HSE06 (partly with r²SCAN force constants) + T-matrix and Boltzmann transport gives Cr on Si's site in 4H-SiC (P63mc) (4H polytype, hexagonal (h) Si site, neutral, 2 unpaired electrons, 1e20 defects/cm³, 300 K, relaxation-time approximation) (remark: the same calculation in r2SCAN missed its lab check; leaves out scattering by the defect's spin or reorientation; from a small supercell, whose images affect the defect strongly) a cut-off frequency below which phonon modes account for 50% of the lattice heat conduction of 3.4 THz and a mean free path below which phonons carry 50% of the heat of 1300 nm.

PBEsol (partly with r²SCAN force constants) + T-matrix and Boltzmann transport predicts that Sc on C's site in C (Fd-3m) (charge -1, no free-carrier scattering, 1e20 defects/cm³, 300 K, relaxation-time approximation) (remark: the same calculation in r2SCAN missed its lab check on dopants that give free carriers; may not be converged in the phonon mesh; from a small supercell, whose images affect the defect strongly) has a cut-off frequency below which phonon modes account for 50% of the lattice heat conduction of 9.8 THz and a mean free path below which phonons carry 50% of the heat of 180 nm.

r²SCAN + T-matrix and Boltzmann transport predicts that Y on B's site in BN (F-43m) (neutral, 1e20 defects/cm³, 300 K, relaxation-time approximation) (remark: this method missed its lab check) has a cut-off frequency below which phonon modes account for 50% of the lattice heat conduction of 12 THz and a mean free path below which phonons carry 50% of the heat of 76 nm.

PBEsol (partly with r²SCAN force constants) + T-matrix and Boltzmann transport gives copper in an interstitial position in corundum (Al2O3) (+1 charge state, 1 × 10²⁰ defects per cm³, at 300 K within the relaxation time approximation, excluding scattering by free carriers) (remark: the same calculation in r2SCAN missed its lab check on dopants that give free carriers; the defect's scattering is probably a little low; rough, as an atom is too loosely held to be harmonic) a cut-off frequency below which phonon modes account for 50% of the lattice heat conduction of 4.2 THz and a mean free path below which phonons carry 50% of the heat of 50 nm.